DFT results

compound	space group	case	method	surface energy of the lowest termination of (001) where As is richest [J/m²]	work function of the lowest termination of (001) where As is richest [eV]
TiAs	P63/mmc	face: (0 0 1), rich: As	r²SCAN	0.75	5.46